First-principles data

According to r2SCAN+D3(BJ)-ATM, ordered Sn1.5Ge1.5As4 (No. 166) (at p = 0.5 GPa) has a density of states within about 0.4 eV of the Fermi energy of 0.496 states/eV per atom. According to GGA-PBEsol, PdNi5Al6 (No. 12) (-1.5% (010) biaxial strain) has a density of states within about 0.4 eV of the Fermi energy of 0.407 states/eV per atom, an E_strained − E_unstrained of 2.514 meV atom⁻¹ and a mean biaxial stress (tension positive) of -2.224 GPa.